formula & space group & case & method & result \\
\hline
Zr$_{2}$Nb$_{2}$C$_{3}$As & No. 194 & - & r2SCAN & incompressibility 213 GPa \\
BeIn$_{2}$S$_{4}$ & No. 82 & Cd at the In position (Cd$_\text{In}$) & the study of a defect (r²SCAN+rVV10, along one configuration coordinate) & width of the acceptor-related luminescence band at room temperature 0.38 eV; Huang–Rhys parameter S of the defect center 13.8 \\
KPaP$_{2}$ & No. 166 & - & HSEsol & net magnetization 0.00 μ_B/atom \\
TlAlO2(OH)2 & Pc & - & r²SCAN+rVV10 & density ρ 6.25 g/cc; ΔE vs. competing phases 91 meV/atom; atomisation energy per atom 4.42 eV/atom \\